crystal	symmetry	case	theory	remark	result
rhombohedral Li4CuBr5	R3m	-	r²SCAN	-	a 4.098 Å; lattice parameter c 50.26 Å
(100) tetragonal NdNi2Sb2 surface	P4/nmm	slab thickness = 4.4 Å	PBEsol+SOC	-	computed energy band gap 0.0 eV
AgNiO2	-	(001) film, about 7 Å thick (on the ordered crystal's own axes)	r²SCAN	-	E_vac − E_CBM 5.1 eV
(110) tetragonal NiAu4Ag surface	P4/mmm	slab thickness = 8.1 Å	GGA-PBEsol	-	electronic density of states near the Fermi level (within about 0.2 eV) 0.789 states/eV per atom
tetragonal VPt7Ge2	I4/mmm	Hf_{V} center, substitution level 1/5	r2SCAN+rVV10	-	electronic density of states near the Fermi level (within about 0.4 eV) 0.462 states/eV per atom; spin polarization near the Fermi level 27.42 %; net magnetic moment of the simulation cell (spin only) 6.418 μ_B; highest spin moment of any atom 1.690 μ_B
Pd5CuAl6	P2/m	neutral Pd-on-Al antisite (8-fold site), 24-atom cell, from the pure elements	vdW-DF-cx	doubtful: it includes the strain energy of another functional's geometry	formation enthalpy 0.3 eV
gamma-Y2Si2O7	-	Cd_{Y} center, substitution level 1/8	r²SCAN	-	net magnetic moment of the simulation cell (spin only) 1 μ_B; highest spin moment of any atom 0.177 μ_B
orthorhombic Nb8AsP7	Amm2	Bi_{P} center (site 3 of 5), substitution level 1/14	r2SCAN+SOC	doubtful: it includes the strain energy of another functional's geometry	substitution energy E_sub 3.9 eV
MgGeO3	R3	-	r²SCAN	-	a 13.08 Å; lattice parameter c 13.76 Å
Mg2NiSi	P63/mmc	(10-10) surface, 3.5 Å film	v2-sregTM	-	computed energy band gap 0.0 eV
cubic W4AlSe8	F-43m	-	r2SCAN+D3(BJ)+SOC	-	electronic density of states near the Fermi level (within about 0.4 eV) 0.364 states/eV per atom
cubic Sc4Ir7Ge6	Im-3m	Si_{Ge} center, substitution level 1/12	vdW-DF-cx	doubtful: it includes the strain energy of another functional's geometry	substitution energy E_sub -0.7 eV
Pt4NiCu4	-	(001)-cut slab, roughly 7 angstroms thick, using the ordered phase's crystallographic axes, outermost copper atoms replaced by lithium	r²SCAN	-	electronic density of states near the Fermi level (within about 0.2 eV) 0.824 states/eV per atom
(100) tetragonal Hf2CrSi2 surface	P4/mbm	slab thickness = 12.8 Å	SevenNet-0 (machine-learned potential)	-	surface energy 2.5 J/m2
tetragonal InGaWO6	P-42_1m	-	r²SCAN	-	average volume per atom 11 Å³ per atom
Pt3TeS5	-	neutral V_{S} center (site 3 of 5) in a sheet, simulation box of 27 atoms	HSE03	-	computed max. energy gap near E_F 0.810 eV; computed gap between the highest occupied and lowest unoccupied levels 0.810 eV